First-principles data

A Zn substitutional on Si in silicon carbodiimide nitride [Aea2] was studied in DD-RSH-CAM (remark: this charge state isn't settled), where its closest zinc–nitrogen distance, charge state +4 equals 1.83 Å, its off-centre displacement of the Zn atom at charge +4 equals 1.74 Å, its closest zinc–nitrogen distance, charge state +3 equals 1.85 Å, its off-centre displacement of the Zn atom at charge +3 equals 1.75 Å, its closest zinc–nitrogen distance, charge state +1 equals 1.92 Å and its off-centre displacement of the Zn atom at charge +1 equals 0.23 Å.